Computed values

## polar orthorhombic HfO$_{2}$ (Pca2$_{1}$), $\mathrm{Mg_{Hf}}$-$\mathrm{H_{i}}$, charge -1, C1 symmetry, local vibrational mode: the 2nd highest of 2, a bend or wag of H across its bond to O
PBEsol at r2SCAN's lattice results
harmonic frequency: 878 1/cm

## HfO$_{2}$/GaAs(110) with Ga_As near the interface, 1.1 Å into the GaAs from interface 1, the upper (110) face of GaAs against HfO2, at a site bonded to 3 Ga + 1 Hf
DFT-HSE06 results
remark: one site in one model; one charge is only metastable; this method missed its lab check
Franck–Condon (vertical) charge transition level, +1 → 0, above the GaAs valence band edge: 0.21 eV
reorganisation energy released in charge state 0 after vertical charge transition from +1: 0.42 eV
total mass-weighted displacement, +1/0: 3.3 amu^½ Å

## diffusion of the interstitial O along the coincidence interface of tetragonal MoSi2(110) with Ti(0001), matched at 4:9 surface cells, rotated by 0.1°, Ti strained by 2.8% and 2.5%
RPBE results
remark: the same calculation in r2SCAN missed its lab check; an idealized interface; the defect probably lies lower away from the interface
migration barrier along [$\bar{1}$11]: 1.57 eV
E$_{m}$ (in-plane, ⊥ [$\bar{1}$11]): 1.57 eV
lowest-direction migration energy relative to bulk: 0.76 eV
migration barrier in the easiest direction minus the bulk's, plus the segregation energy: -4.54 eV

## interstitial F in amorphous In-Ga-Zn oxide (In:Ga:Zn = 1:1:4), charge -1, as a fluoride ion, with F bonded to Zn at 2.12 Å, In at 2.20 Å, In at 2.45 Å
DFT-r2SCAN results
remark: a learned potential made the glass
ω$_{max}$ of the defect (harmonic, host fixed): 337 1/cm
AIM charge q(F) of that atom: -0.81 e